Simulation summary

crystal	symmetry	method	volume per atom [A^3/atom]
rhombohedral Lu2YPt2	R-3, #148	r²SCAN	23